Calculated properties

r²SCAN ΔSCF on r²SCAN+rVV10 geometries predicts that a C atom (in CHO2, which has no bond to the surface; bonded to H and 2 O) of reacted HCOOH (split into CHO2 (with no bond to the surface) and H (on N)) on GaN(0001) with 75% NH<sub>2</sub> and 25% NH<sub>3</sub> on the top-layer Ga sites (0.95 nm⁻² coverage) (remark: its lab check passed, but had no case like this; the slab has an unscreened polarization field; the slab's own field lowers the top's lines by roughly 0.2 eV against the substrate's; other products may be lower; less sure, as electrons probably drifted into a level that the hole pulls down) has a binding energy E<sub>b</sub> of the carbon 1s level with respect to the vacuum level of the surface without adsorbates (calibrated to one measured line) of 291.65 eV.